Computed values

With r2SCAN shifted to the HSE06 gap, we obtain for EuThF6 [Cmme] a refractive index n along [100] at λ = 589 nm of 1.56, a refractive index for 589 nm light polarised parallel to the b-axis of 1.58 and a refractive index along the c axis at 589 nm of 1.58. With DFT (r2SCAN), we obtain for La2Ni3RhSi4 [P-4m2] (remark: metallic, and in good metals electrons carry most of the heat) a Pugh's ductility index (B/G) of 1.91, a speed of longitudinal sound waves of 5.77 km/s, a shear-wave speed cs of 3.21 km/s, an average elastic wave velocity vm of 3.57 km/s, a Debye temperature of 419 K and a minimum lattice thermal conductivity κ_min of 1.1 W/mK. Calculations on Ba2CrZrO6 [I4/mmm] with r2SCAN+U yield a mean net atomic charge of Ba from Bader analysis of 1.57 e, a mean net atomic charge of Cr from Bader analysis of 2.10 e, a mean net atomic charge of Zr from Bader analysis of 2.59 e and a mean net atomic charge of O from Bader analysis of -1.31 e. With r2SCAN+rVV10, we obtain for Cs2KBi2Br9 [P-3m1] a mean net atomic charge of Cs from Bader analysis of 0.87 e, a mean net atomic charge of K from Bader analysis of 0.91 e, a mean net atomic charge of Bi from Bader analysis of 1.48 e and a mean net atomic charge of Br from Bader analysis of -0.62 e. With DFT (r2SCAN), we obtain for KCd2Zn2As2P [R-3m] an E_hull of 25 meV/atom, a cohesive energy Ec of 2.24 eV per atom and a ρ of 5.03 g/cm^3. With r2SCAN+rVV10, we obtain for Bi3Te2Se2 [C2/m] a C44 of 6.2 GPa, a C55 of 18.0 GPa, a C66 of 10.1 GPa, a C15 of -3.4 GPa, a C25 of 1.3 GPa and a C35 of 8.2 GPa. Calculations on anti-PbCl2-type Cs2Se with r2SCAN+rVV10 yield a VB1–VB2 splitting of 0.00 eV. Calculations on LaPdAu2Zn2 [Cmmm] with DFT (r2SCAN) yield a spectral extent of optical hyperbolicity of 0.00 eV and an avg. Im ε_inter for λ from 800 to 2500 nm of 36. Calculations on K2U2TiSe6 [C2/m] with r2SCAN+rVV10 yield an EFG tensor eigenvalue Vzz for K of -1.56 ×10²¹ V/m², an asymmetry parameter of the electric field gradient at K of 0.11, an unsigned quadrupole coupling constant (QCC) of K of 2.27 MHz, a highest-frequency K NQR line of 1.14 MHz, an EFG tensor eigenvalue Vzz for Ti of 1.29 ×10²¹ V/m² and an asymmetry parameter of the electric field gradient at Ti of 0.15. With DFT (r2SCAN), we obtain for TiPd4Zn3 [Pmma] a C_abs/V of a small sphere in water (400–700 nm) of 14 μm²/μm³ and a C_abs/V of a small sphere in water (700–1350 nm) of 5.3 μm²/μm³. Calculations on ScRu2Si2 [I4/mmm] with DFT (r2SCAN) yield an average Bader volume per Sc atom of 11.5 Å3, an average Bader volume per Ru atom of 20.0 Å3 and an average Bader volume per Si atom of 13.4 Å3. With DFT (r2SCAN), we obtain for La2Mg2In3 [Cmcm] a K0 of 52 GPa. With hybrid DFT (HSE06), we obtain for Na2TlOsBr8 [P2/m] a theoretical direct band gap of 1.03 eV. With r2SCAN+rVV10 shifted to the HSE06 gap, we obtain for Bi3InS6 [R3m] a static refractive index n(0) of 3.34, an optical permittivity ε_opt of 11.2, a RI at 589 nm of 4.07, a birefringence in the long-wavelength limit of 0.141, an optical anisotropy Δn (589 nm) of 0.220 and a lowest photon energy with direct absorption coefficient α_dir ≥ 1 μm⁻¹ of 1.93 eV. Calculations on Ra2Cu2ThSe5 [C2/m] with r2SCAN+rVV10 yield a formation enthalpy of -1.63 eV per atom. Calculations on Na2Cu4S3 [C2/m] with hybrid DFT (HSE06) yield a theoretical energy band gap of 0.78 eV. With DFT (r2SCAN), we obtain for RaZr(AsO4)2 [C2/m] an effective mass of electrons of 1.20 m0. Calculations on PdTe2 [Pa-3] with DFT (r2SCAN) yield an intensity reflection coefficient at 450 nm of 49 %, an intensity reflection coefficient at 550 nm of 55 %, an intensity reflection coefficient at 633 nm of 60 % and an intensity reflection coefficient at 650 nm of 61 %. Calculations on Er(NO3)3 [P21/c] with r2SCAN+rVV10 (remark: 4f levels left out) yield an E_hull of 0.0 meV/atom and a ρ of 3.80 g/cm^3. Calculations on HoRh3B2 [P6/mmm] with DFT (r2SCAN) yield a mean net atomic charge of Ho from Bader analysis of 1.66 e, a mean net atomic charge of Rh from Bader analysis of -0.49 e and a mean net atomic charge of B from Bader analysis of -0.09 e. With r2SCAN+rVV10, we obtain for Cs3NaNp2S6 [C2/m] a sulfur 3p band centre (filled states only, valence band top at zero) of -1.77 eV. With DFT (r2SCAN), we obtain for LaPd2PtSi [P4mm] a C11 of 178 GPa, a C12 of 84.9 GPa, a C13 of 123 GPa, a C33 of 190 GPa, a C44 of 53.8 GPa and a C66 of 37.2 GPa. Calculations on Sr2UAmO6 [P2_1/c] with hybrid DFT (HSE06) yield a largest unsigned sphere-projected magnetic moment among americium sites of 5.39 μ_B and a largest unsigned sphere-projected magnetic moment among uranium sites of 0.90 μ_B. With hybrid DFT (HSE06), we obtain for RaSrAs6 [Cm] a theoretical energy band gap of 0.08 eV. With DFT (r2SCAN), we obtain for CaGe2F6 [C2/c] a formation enthalpy of -2.87 eV per atom. With DFT (r2SCAN), we obtain for Sc4C2BiP [P-6m2] an average Bader volume per Sc atom of 10.5 Å3, an average Bader volume per C atom of 18.8 Å3, an average Bader volume per Bi atom of 34.8 Å3 and an average Bader volume per P atom of 25.1 Å3. Calculations on Sr2Ir4InGa3 [P-4m2] with DFT (r2SCAN) yield an Ir–Ga nearest-neighbor distance of 2.50 angstrom, an Ir–In nearest-neighbor distance of 2.62 angstrom and a Sr–Ir nearest-neighbor distance of 3.29 angstrom. Calculations on Pr4Y11S22 [C2/m] with DFT (r2SCAN) yield a formation enthalpy of -2.42 eV per atom. With DFT (r2SCAN), we obtain for Pd8InGe2 [C2/m] a DOS at EF of 0.37 per eV per atom. With r2SCAN+rVV10, we obtain for BiCu2Te2 [P6_3/mmc] a D(EF) with spin-orbit interaction of 0.36 per eV per atom. With r2SCAN+U, we obtain for K2NaMnO4 [Fddd] a C44 of 28.8 GPa, a C55 of 28.7 GPa and a C66 of 24.0 GPa. With DFT (r2SCAN), we obtain for Gd3AlC [Pm-3m] a net magnetic moment μ of 0.00 μ_B/atom.